A neutral missing Zr atom in t-ZrO2 (24-atom supercell) was studied in LDA, where its net spin magnetisation per cell equals 4 μB and its maximum site-projected spin moment equals 0.767 μB.
Within GGA-PBE, neutral interstitial Ga in GaAlN2 [P3m1] (36-atom supercell) (remark: doubtful) is found to have a net spin magnetisation per cell of 0.452 μB and a maximum site-projected spin moment of 0.083 μB.
Ca replacing K (12-fold site) in K3NbO8 [I-42m] (16.7% Ca doping) was studied in LAK, where its net spin magnetisation per cell equals 1 μB and its maximum site-projected spin moment equals 0.428 μB.
Within LDA, a neutral P vacancy in zinc-blende AlP [F-43m] (54-atom cell) is found to have a net spin magnetisation per cell of 0.926 μB and a maximum site-projected spin moment of 0.043 μB.